Task: estimate the DFT-r2SCAN result for CdFeGe2O6 (space group C2/c, monoclinic).
Answer: mean distance from Cd to its 8 nearest neighbours 2.529 Å